Computed values

r2SCAN+SOC gives the (010) surface of RbCaBrI2 in P21/m (9.2 Å film) (remark: doubtful: it includes the strain energy of another functional's geometry) a surface energy γ of 0.20 J/m^2. LDA gives the (110) surface of La4YSe5 in I4/mmm (8.9 Å film) a work function of 2.70 eV. r2SCAN+SOC gives orthorhombic ordered Sn0.25Ge0.75(010) in Imm2 (13.7 Å film, hydrogen-capped) a calculated VBM–CBM gap of 0.00 eV. HSE06+D3 gives trigonal ordered GaTe0.5S0.5 in P-3m1 a calculated VBM–CBM gap of 1.53 eV.